DFT results

Li6LaPd2 (P4/mmm) by DFT (r2SCAN) → plasma frequency 4.08 eV, rms Fermi velocity 5.77 ×10⁵ m/s, resistivity times mean free path 18.1 ×10⁻¹⁶ Ω m², lowest plasma frequency 3.81 eV, highest plasma frequency 4.55 eV, resistivity times mean free path along best axis 14.3 ×10⁻¹⁶ Ω m²
TaWSi (Pnma) by DFT (r2SCAN) → colour CIELAB (L*) 77, colour CIELAB (a*) 1, colour CIELAB (b*) 0.00, colour CIELAB (C*) 1